Calculations on KGeH (P21/m) with r2SCAN+rVV10 yield an rms vibrational amplitude of H in the a direction at 298 K of 0.160 Å, an rms displacement of H along the b axis at 298 K of 0.200 Å and a root mean square atomic displacement (H, ∥ c, 298 K) of 0.217 Å.